1. Ra2CmF8 [C2/m, #12]: r²SCAN energy above hull 1 meV/atom, cohesive energy 5.09 eV/atom, density 7.59 g/cm³, net moment 6 μB per formula unit, formation energy with spin-orbit coupling -3.857 eV/atom
2. In2Nb13 [P-1, #2]: r²SCAN field gradient Vzz (In) 7.06 ×10²¹ V/m², field gradient's asymmetry (In) 0.25, quadrupole coupling size (In) 132 MHz, highest NQR line (In) 21.8 MHz
3. Ga2PdSc2 [C2/m, #12]: r²SCAN energy of formation -0.79 eV per atom
4. GaAuAg2 [Pnma, #62]: r²SCAN reflectance (450 nm) 70 %, reflectance (550 nm) 70 %, reflectance (633 nm) 71 %, reflectance (650 nm) 71 %
5. IrPdSe4 [P2/m, #10]: r2SCAN+rVV10 plasma frequency 3.49 eV, rms Fermi velocity 5.77 ×10⁵ m/s, resistivity times mean free path 24.7 ×10⁻¹⁶ Ω m², lowest plasma frequency 2.52 eV, highest plasma frequency 4.28 eV, resistivity times mean free path along best axis 18.6 ×10⁻¹⁶ Ω m²
6. AuSrNaSe2 [P2/c, #13]: r2SCAN+rVV10 shifted to the HSE06 gap refractive index at long wavelengths 2.32, electronic permittivity 5.39, refractive index at 589 nm 2.47, birefringence at long wavelengths 0.293, birefringence at 589 nm 0.358, Abbe number 12
7. Zn3Zr5Mg [P63/mcm, #193]: r²SCAN net moment 0.00 μB per atom
8. SnPd2Ca2 [Fdd2, #43]: r²SCAN quadrupole coupling size (Pd) 184 MHz, highest NQR line (Pd) 50.8 MHz, field gradient Vzz (Sn) 2.73 ×10²¹ V/m², field gradient's asymmetry (Sn) 0.85